Simulation summary

Task: estimate the r2SCAN result for YMgAlS4 [Imma, #74].
Answer: nearest neighbours (Al–S) 2.29 Å, nearest neighbours (Mg–S) 2.63 Å and nearest neighbours (Y–S) 2.70 Å

Task: estimate the r2SCAN result for MgRu2Al2 [P4/mbm].
Answer: volume 14.6 Å³/atom

Task: estimate the r²SCAN+rVV10 shifted to the HSE06 gap result for NaLiCeCl6 [P-31c, #163].
Answer: refractive index at long wavelengths 1.82, electronic permittivity 3.32, refractive index at 589 nm 1.90, birefringence at long wavelengths 0.035, birefringence at 589 nm 0.043 and Abbe number 12

Q: What does r2SCAN give for Fe3Co5 [Amm2, #38]?
A: The nearest neighbours (Co–Co) is 2.43 Å and the nearest neighbours (Fe–Co) is 2.43 Å.

Task: estimate the r²SCAN+U result for CsRb2UCl6 [P2_1/c, #14].
Answer: net moment 0.30 μB/atom

Q: What does r2SCAN give for Co4ZnAl5 [P4/mmm, #123]?
A: The shear modulus is 97.3 GPa, the Young's modulus is 241 GPa, the Poisson ratio is 0.24, the density is 6.01 g/cm³, the hydrostatic bulk modulus is 153 GPa and the universal anisotropy index is 0.75.

Q: What does r2SCAN give for Ta4Nb2Si3C3 [C2/c, #15]?
A: The field gradient Vzz (Nb) is -0.61 ×10²¹ V/m², the field gradient's asymmetry (Nb) is 0.12, the quadrupole coupling size (Nb) is 4.75 MHz and the highest NQR line (Nb) is 0.791 MHz.

Task: estimate the r2SCAN result for Mg3PtGa3Ge2 [P-62m, #189] (remark: metallic, and in good metals electrons carry most of the heat).
Answer: electronic thermal conductivity by Wiedemann Franz at 300 K 50 W/(m K), bulk over shear modulus 2.10, longitudinal sound speed 4.58 km/s, transverse sound speed 2.47 km/s, mean sound speed 2.76 km/s, Debye temperature 316 K and minimum lattice thermal conductivity 0.78 W/(m K)

Task: estimate the r²SCAN+U shifted to the HSE06 gap result for MgMo2O2(PO4)2 [P-1].
Answer: refractive index at long wavelengths 2.07, electronic permittivity 4.29, refractive index at 589 nm 1.95, birefringence at long wavelengths 0.561, birefringence at 589 nm 0.293 and onset of direct absorption at 1 per μm 1.94 eV

Task: estimate the r²SCAN+U result for NiMnAsO6 [P-31c, #163].
Answer: electrons per atom (filled shells, As 4p) 1.1, band centre from the Fermi level (filled shells, As 4p) -5.91 eV, electrons per atom (filled shells, O 2p) 4.9 and band centre from the Fermi level (filled shells, O 2p) -3.27 eV

Q: What does r²SCAN+rVV10 give for Sr7PoBr12 [R-3]?
A: The energy above hull is 84 meV/atom, the cohesive energy is 3.97 eV/atom, the density is 3.65 g/cm³ and the formation energy with spin-orbit coupling is -2.259 eV/atom.

Task: estimate the r²SCAN with spin–orbit coupling result for Ra2ZrTiO6 [Fm-3m, #225].
Answer: valence spin splitting 0.00 meV, valence spin splitting coefficient α 0.00 eV Å, conduction split off energy 0.024 eV, conduction spin splitting 0.00 meV and conduction spin splitting coefficient α 0.00 eV Å